[PBEsol on HSE06 geometries] 4H-carborundum, oxygen–vacancy complex (O_C–Vac_Si), 4H crystal, complex on hexagonal (h) carbon and cubic (k) silicon sites, Q = +1, electron spin 3/2, roughly Cs geometry (remark: a state with opposed spins is lower; not HSE06's ground state): total spin-up minus spin-down population of the C atoms = 2.72 electrons, total spin-up minus spin-down population of the O atoms = 0.02 electrons, total spin-up minus spin-down population of the Si atoms = 0.26 electrons